Computed values

| compound | case | theory | remark | mean optical permittivity |
|---|---|---|---|---|
| tetragonal ZrO<sub>2</sub> (P42/nmc) | epitaxially strained to the (001) plane of the polar phase at +1% biaxial strain, in its own lowest-energy orientation | DFT (r2SCAN) | not checked against measurements | 5.03 |